Calculated properties

otherwise clean InP(110), reaction Cl* + H* → HCl(g) (recombinative desorption) at two bonded surface atoms (In-Cl and P-H), 1.47 nm² cell / r²SCAN+rVV10 / Bader charge of reacting P (TS) -0.86 e / Bader charge of reacting In (TS) 1.01 e / Bader charge of reacting H (TS) 0.24 e / Bader charge of reacting Cl (TS) -0.50 e